[r2SCAN with semicore states] non-crystalline InGaZnO4 formed by cooling at 270 kelvin per picosecond, O atom (bonded to 1 Ga and 2 Zn at 1.87 to 1.93 Å), defect-free, quenched sample 8 (remark: such values missed their lab check; a learned potential made the glass): electric quadrupole coupling constant C_Q of the O-17 nucleus = 4.21 MHz